| Crystal | Space group | Case | Method | Result |
|---|---|---|---|---|
| ThGeTe | I4/mmm | - | SevenNet-0 (machine-learned potential) | C44 30.73 GPa; highest phonon frequency at q = 0 for the cell used in the calculation 156.5 1/cm; Poisson's ratio νH in the Hill approximation 0.329; longitudinal acoustic velocity (polycrystalline average) 3.555 km s⁻¹; polycrystalline transverse sound velocity 1.793 km s⁻¹; elastic Debye temperature θD 198.4 K |
| Cd2SiGeN4 | P3m1 | 1/1 SL | GGA-PBEsol | C44 43.99 GPa |